Computed values

| Compound | Symmetry | Functional | Largest shear piezoelectric strain coefficient in any orientation [pC/N] |
|---|---|---|---|
| Mg2NF | Pmma | a symmetry test for piezoelectricity | 0.0 |